Formula, Symmetry, Theory, Result
Cs5SiAs3, No. 62, r2SCAN+rVV10, elastic constant C44 7.7 GPa; elastic constant C55 6.2 GPa; elastic constant C66 9.1 GPa
Ti3Pd2Zn, No. 99, r2SCAN, elastic constant C11 196 GPa; elastic constant C12 112 GPa; elastic constant C13 136 GPa; elastic constant C33 157 GPa; elastic constant C44 78.1 GPa; elastic constant C66 76.6 GPa
Sc4Ir3Al16, P4/mmm, r2SCAN, elastic constant C11 186 GPa; elastic constant C12 96.6 GPa; elastic constant C13 54.5 GPa; elastic constant C33 211 GPa; elastic constant C44 54.1 GPa; elastic constant C66 97.9 GPa
C10H22Cl2N2O4, No. 2, r2SCAN+rVV10, elastic constant C45 -3.3 GPa; elastic constant C46 0.0 GPa; elastic constant C56 1.4 GPa
Sc6Ag5Bi, No. 71, r2SCAN, elastic constant C11 134 GPa; elastic constant C12 74.6 GPa; elastic constant C13 48.7 GPa; elastic constant C22 111 GPa; elastic constant C23 64.3 GPa; elastic constant C33 126 GPa
C28H22Cd3O20P4, No. 2, r2SCAN+rVV10, elastic constant C45 -8.8 GPa; elastic constant C46 -1.5 GPa; elastic constant C56 0.6 GPa
Na2In(CO3)(PO4), No. 11, r2SCAN, elastic constant C11 63.6 GPa; elastic constant C12 29.0 GPa; elastic constant C13 25.1 GPa; elastic constant C22 160 GPa; elastic constant C23 30.5 GPa; elastic constant C33 81.8 GPa
NbSeCl3, No. 13, r2SCAN+rVV10, elastic constant C11 29.7 GPa; elastic constant C12 4.3 GPa; elastic constant C13 8.1 GPa; elastic constant C22 33.8 GPa; elastic constant C23 7.8 GPa; elastic constant C33 72.7 GPa